tetragonal HfSiO4 in No. 141, H–vacancy defect pair (H_i–Vac_Si) by PBE0 (remark: v_Si(-4) may not be converged; v_Si can rearrange into a lower defect) → pairing energy (energy released on pairing) for Vac_Si⁻⁴ + H_i⁺¹ → (Vac_Si-H_i)⁻³ 3.85 eV
cubic ordered Cd0.25Zn0.75Te in No. 215, H interstitial (H_i) by DFT-HSE06 → ε(-1/+1) − Ev 1.16 eV, Ec − ε(-1/+1) 0.88 eV